Simulation summary

[r²SCAN] interstitial Mn in organosilicate glass (SiCOH) with a CH3/Si ratio of 2/3, charge state q = 0, lowest-energy site per supercell, averaged over supercells (remark: this method missed its lab check; the glass is a bond-switching model): minimum interatomic distance to Mn = 1.69 Å